* 2H-aluminum nitride, Mg replacing Al paired with Y replacing Al, charge 0, spin 1/2, about Cs symmetry, nucleus: N with 2 Al at 1.87 to 1.88 Å, 1 Mg at 2.12 Å and 1 Y at 2.17 Å, with the most spin: r2SCAN on HSE06 geometries (remark: in a test radical the isotropic part was over 25% off the all-electron value) a_iso(¹⁴N) 39.0 MHz, ¹⁴N dipolar HFCC A_dip (A∥ = A_iso + 2A_dip) 30.4 MHz